Computed values

## CsAlTiO4 (F-43m)
r2SCANh results
magnetic moment: 0.00 Bohr magnetons per atom